Simulation summary

At the PBEsol level, a neutral germanium-on-tellurium antisite defect (Ge_Te) in SnGe5Se5Te (P3m1) (supercell of 48 atoms) shows a calculated gap between filled and empty levels of 0.000 eV.
At the LDA level, a neutral tin vacancy (V_Sn) (site 2 of 2) in Sn2TiZr2Se10 (P3m1) (supercell of 45 atoms) shows a calculated gap between filled and empty levels of 0.000 eV.
At the HSE06+D3(BJ) level, a tellurium atom occupying a selenium lattice site (Te_Se) (site 1 of 3) in SnGeSSe3 (P-1) (substitution level 1/12) shows a calculated gap between filled and empty levels of 0.000 eV.
At the r2SCAN+D3(BJ)-ATM level, a phosphorus atom occupying a germanium lattice site (P_Ge) (site 1 of 6) in SnGe11 (P-4m2) (substitution level 1/44) shows a calculated gap between filled and empty levels of 0.000 eV.
At the HISS level, neutral interstitial hydrogen (H_i) in CuMgNaF6 (P312) (supercell of 27 atoms) shows a calculated gap between filled and empty levels of 0.287 eV, a net spin moment of the cell of 5 μB and a largest spin moment on one atom of 1.348 μB.
According to HISS, a neutral indium-on-arsenic antisite defect (In_As) (site 4 of 5) in In6As5Sb (C2) (supercell of 36 atoms) (remark: doubtful: the moment doesn't fit the electron count, so bands are partly filled on this k-mesh) has a calculated gap between filled and empty levels of 0.000 eV, a net spin moment of the cell of 1 μB and a largest spin moment on one atom of 0.137 μB.
According to rVV10, SnSb4Se7 (P-3m1) has a calculated gap between filled and empty levels of 0.000 eV.
At the HSE06 level, Ga6InP3Sb4 (Cm) shows a calculated gap between filled and empty levels of 0.049 eV.